Simulation summary

formula & case & theory & remark & result \\
\hline
aqueous-phase [Sn(NH3)(OH)(H2O)3]+ & roughly square pyramidal, singlet & B3LYP-D4/C-PCM with no outer waters & - & d(O–H) of the most positively charged hydrogen 0.972 angstrom; vibrational zero-point energy 314.5 kJ/mol; CN of Sn 5 \\
aqueous [Hf(C2O4)(H2O)6]²⁺ & square antiprismatic, singlet, ligand bound by 2 carboxyl O; ligand, in any protonation state: oxalate & B3LYP-D4/C-PCM with no outer waters & - & d(O–H) of the most positively charged hydrogen 0.972 angstrom; vibrational zero-point energy 460.5 kJ/mol; CN of Hf 8 \\
[CeF(H2O)7]2+ (solvent: water) & distorted dodecahedral, doublet & B3LYP-D4/C-PCM with no outer waters & - & d(O–H) of the most positively charged hydrogen 0.971 angstrom; vibrational zero-point energy 432.6 kJ/mol; CN of Ce 8 \\
[Si(C6H4O2)2(OH)2]²⁻ in aqueous solution & octahedral, singlet, ligand bound by 4 phenolic O; ligand, in any protonation state: catecholate & B3LYP-D4/C-PCM with no outer waters & - & d(O–H) of the most positively charged hydrogen 0.966 angstrom; vibrational zero-point energy 535.9 kJ/mol; CN of Si 6 \\
[Ta(C4H4O6)(OH)3(H2O)] in aqueous solution & distorted octahedral, singlet, ligand bound by 1 alcohol O and 1 carboxyl O, protonated at alcohol O and carboxyl O; ligand, in any protonation state: L-tartrate & B3LYP-D4/C-PCM with no outer waters & - & d(O–H) of the most positively charged hydrogen 0.970 angstrom; vibrational zero-point energy 409.1 kJ/mol; CN of Ta 6 \\
aqueous-phase [Ni(C2F3O2)(H2O)5]+ & octahedral, triplet, ligand bound by 1 carboxyl O; ligand, in any protonation state: trifluoroacetate & B3LYP-D4/C-PCM with no outer waters & - & d(O–H) of the most positively charged hydrogen 0.972 angstrom; vibrational zero-point energy 399.0 kJ/mol; CN of Ni 6 \\
[Ni(P2O7)(H2O)4]²⁻ in aqueous solution & octahedral, triplet, ligand bound by 2 phosphoryl O; ligand, in any protonation state: pyrophosphate & B3LYP-D4/C-PCM with no outer waters & - & d(O–H) of the most positively charged hydrogen 0.971 angstrom; vibrational zero-point energy 341.1 kJ/mol; CN of Ni 6 \\
aqueous [WO2(C2H4NO2)(OH)(H2O)] & distorted octahedral, singlet, ligand bound by 1 O on N and 1 carbonyl O, protonated at amide N; ligand, in any protonation state: acetohydroxamate & B3LYP-D4/C-PCM with no outer waters & - & d(O–H) of the most positively charged hydrogen 0.972 angstrom; vibrational zero-point energy 295.4 kJ/mol; CN of W 6 \\
[SnCl3(OH)3]²⁻ in aqueous solution & octahedral, singlet & B3LYP-D4/C-PCM with no outer waters & - & d(O–H) of the most positively charged hydrogen 0.970 angstrom; vibrational zero-point energy 107.6 kJ/mol; CN of Sn 6 \\
aqueous [B(C6H4O2)(OH)2]⁻ & tetrahedral, singlet, ligand bound by 2 phenolic O; ligand, in any protonation state: catecholate & B3LYP-D4/C-PCM with no outer waters & - & d(O–H) of the most positively charged hydrogen 0.967 angstrom; vibrational zero-point energy 315.1 kJ/mol; CN of B 4 \\
[Al(C6H4O2)2(H2O)2]⁻(aq) & octahedral, singlet, ligand bound by 4 phenolic O; ligand, in any protonation state: catecholate & B3LYP-D4/C-PCM with no outer waters & - & d(O–H) of the most positively charged hydrogen 0.971 angstrom; vibrational zero-point energy 590.8 kJ/mol; CN of Al 6 \\
aqueous-phase [Ni(C3H3O4)(H2O)4]+ & octahedral, triplet, ligand bound by 2 carboxyl O, protonated at carboxyl O; ligand, in any protonation state: malonate & B3LYP-D4/C-PCM with no outer waters & - & d(O–H) of the most positively charged hydrogen 0.978 angstrom; vibrational zero-point energy 433.8 kJ/mol; CN of Ni 6 \\
[Si(C2H3O2)2(OH)2] in aqueous solution & tetrahedral, singlet, ligand bound by 2 carboxyl O; ligand, in any protonation state: acetate & B3LYP-D4/C-PCM with no outer waters & - & d(O–H) of the most positively charged hydrogen 0.970 angstrom; vibrational zero-point energy 343.7 kJ/mol; CN of Si 4 \\
[MoO2(C3H3O4)(OH)(H2O)] in aqueous solution & distorted octahedral, singlet, ligand bound by 2 carboxyl O, protonated at carboxyl O; ligand, in any protonation state: malonate & B3LYP-D4/C-PCM with no outer waters & - & d(O–H) of the most positively charged hydrogen 0.978 angstrom; vibrational zero-point energy 292.7 kJ/mol; CN of Mo 6 \\
[Ti(PO4)(OH)3(H2O)]²⁻ in aqueous solution & distorted octahedral, singlet, ligand bound by 2 phosphoryl O; ligand, in any protonation state: phosphate & B3LYP-D4/C-PCM with no outer waters & - & d(O–H) of the most positively charged hydrogen 0.969 angstrom; vibrational zero-point energy 208.7 kJ/mol; CN of Ti 6 \\
[Ta(NO2)(OH)4(H2O)] in aqueous solution & distorted octahedral, singlet, ligand bound by 1 O; ligand, in any protonation state: nitrite & B3LYP-D4/C-PCM with no outer waters & - & d(O–H) of the most positively charged hydrogen 0.972 angstrom; vibrational zero-point energy 224.2 kJ/mol; CN of Ta 6 \\
[CoCl5(H2O)]²⁻ in aqueous solution & octahedral, singlet & B3LYP-D4/C-PCM with no outer waters & a closed shell was kept, though an open one is lower; a species may have a lower form & d(O–H) of the most positively charged hydrogen 0.976 angstrom; vibrational zero-point energy 82.2 kJ/mol; CN of Co 6 \\
[Ge(C2H3O2)(C2H4O2)(OH)3] in aqueous solution & trigonal bipyramidal, singlet, ligand bound by 2 carboxyl O, protonated at carboxyl O; ligand, in any protonation state: acetate & B3LYP-D4/C-PCM with no outer waters & - & d(O–H) of the most positively charged hydrogen 0.971 angstrom; vibrational zero-point energy 407.2 kJ/mol; CN of Ge 5 \\
aqueous-phase [Ni(C6H5O2)(H2O)4]+ & octahedral, triplet, ligand bound by 1 phenolic O and 1 phenolic OH, protonated at coordinated phenolic O; ligand, in any protonation state: catecholate & B3LYP-D4/C-PCM with no outer waters & - & d(O–H) of the most positively charged hydrogen 0.971 angstrom; vibrational zero-point energy 516.5 kJ/mol; CN of Ni 6 \\
[Ni(C6H6NO6)(H2O)2]⁻(aq) & octahedral, triplet, ligand bound by 1 amine N and 3 carboxyl O; ligand, in any protonation state: nitrilotriacetate & B3LYP-D4/C-PCM with no outer waters & - & d(O–H) of the most positively charged hydrogen 0.971 angstrom; vibrational zero-point energy 474.7 kJ/mol; CN of Ni 6 \\
[Hf(C2H6O7P2)(H2O)6]2+ (solvent: water) & square antiprismatic, singlet, ligand bound by 2 phosphoryl O, protonated at alcohol O and phosphoryl O ×2; ligand, in any protonation state: 1-hydroxyethane-1,1-diphosphonate & B3LYP-D4/C-PCM with no outer waters & - & d(O–H) of the most positively charged hydrogen 0.972 angstrom; vibrational zero-point energy 682.5 kJ/mol; CN of Hf 8 \\
aqueous [MoO2(C2O4)(H2O)2] & distorted octahedral, singlet, ligand bound by 2 carboxyl O; ligand, in any protonation state: oxalate & B3LYP-D4/C-PCM with no outer waters & - & d(O–H) of the most positively charged hydrogen 0.975 angstrom; vibrational zero-point energy 217.8 kJ/mol; CN of Mo 6 \\
[Zr(C2F3O2)(OH)3(H2O)2] in aqueous solution & distorted octahedral, singlet, ligand bound by 1 carboxyl O; ligand, in any protonation state: trifluoroacetate & B3LYP-D4/C-PCM with no outer waters & - & d(O–H) of the most positively charged hydrogen 0.971 angstrom; vibrational zero-point energy 295.4 kJ/mol; CN of Zr 6 \\
aqueous [SnF2(OH)3(H2O)]⁻ & octahedral, singlet & B3LYP-D4/C-PCM with no outer waters & - & d(O–H) of the most positively charged hydrogen 0.973 angstrom; vibrational zero-point energy 173.9 kJ/mol; CN of Sn 6 \\
[Cu(NH3)4(H2O)2]2+ (solvent: water) & octahedral, doublet & B3LYP-D4/C-PCM with no outer waters & - & d(O–H) of the most positively charged hydrogen 0.970 angstrom; vibrational zero-point energy 524.1 kJ/mol; CN of Cu 6 \\
aqueous [NbO(OH)3(H2O)2] & distorted octahedral, singlet & B3LYP-D4/C-PCM with no outer waters & - & d(O–H) of the most positively charged hydrogen 0.971 angstrom; vibrational zero-point energy 235.9 kJ/mol; CN of Nb 6 \\
[Fe(C2H3N)(H2O)5]3+ cation in aqueous media & octahedral, sextet, ligand bound by 1 N; ligand, in any protonation state: acetonitrile & B3LYP-D4/C-PCM with no outer waters & - & d(O–H) of the most positively charged hydrogen 0.974 angstrom; vibrational zero-point energy 445.9 kJ/mol; CN of Fe 6 \\
[Ir(OH)6]³⁻(aq) & octahedral, singlet & B3LYP-D4/C-PCM with no outer waters & - & d(O–H) of the most positively charged hydrogen 0.969 angstrom; vibrational zero-point energy 197.0 kJ/mol; harmonic frequency of the symmetric iridium–ligand stretching mode 472 cm^-1; CN of Ir 6 \\
[Co(NH3)4(OH)(H2O)]2+ (solvent: water) & octahedral, singlet & B3LYP-D4/C-PCM with no outer waters & - & d(O–H) of the most positively charged hydrogen 0.973 angstrom; vibrational zero-point energy 521.5 kJ/mol; CN of Co 6 \\
[PtCl3(OH)]²⁻ in aqueous solution & square planar, singlet & B3LYP-D4/C-PCM with no outer waters & - & d(O–H) of the most positively charged hydrogen 0.970 angstrom; vibrational zero-point energy 42.5 kJ/mol; CN of Pt 4 \\
[Fe(C4H5O6)(H2O)4]2+ (solvent: water) & octahedral, sextet, ligand bound by 1 alcohol OH and 1 carboxyl O, protonated at alcohol O, carboxyl O and coordinated alcohol O; ligand, in any protonation state: L-tartrate & B3LYP-D4/C-PCM with no outer waters & - & d(O–H) of the most positively charged hydrogen 0.973 angstrom; vibrational zero-point energy 537.4 kJ/mol; CN of Fe 6 \\
aqueous [AsO2(HO2)2]⁻ & distorted tetrahedral, singlet, ligand bound by 2 O, protonated at O ×2; ligand, in any protonation state: peroxide & B3LYP-D4/C-PCM with no outer waters & - & d(O–H) of the most positively charged hydrogen 0.976 angstrom; vibrational zero-point energy 104.7 kJ/mol; CN of As 4 \\